Within r2SCAN meta-GGA, the recoil ejection of F from the surface of clean Ge(100)-p(2×2) buckled-dimer surface after addition of 0.8 HF per nm² (T = 0 K, cell area A = 1.28 nm², outward recoil ⊥ surface, outermost F bound to 1 surface Ge) is found to have a length of the F-Ge bond anchoring it to the surface prior to recoil of 1.78 Å and an atoms-in-molecules (AIM) charge on the kicked F before the impulse of -0.69 e.